compound, case, functional, remark, upper cutoff frequency for 50% of the cumulative phonon thermal conductivity [THz], MFP below which phonons contribute 50% of the lattice thermal conductivity [nm]
4H-carborundum, "Pt on the Si site, 4H phase, Si h site, -1 charge state with 3 unpaired electrons, 1×10²⁰ defects per cm³, without scattering by free carriers, at 300 K in the relaxation time approximation", HSE06 (partly with r2SCAN force constants) + T-matrix and Boltzmann transport, "the same calculation in r2SCAN missed its lab check on dopants that give free carriers; the defect's scattering is probably a little low; leaves out scattering by the defect's spin or reorientation; from a small supercell, whose images affect the defect strongly", 6.0, 110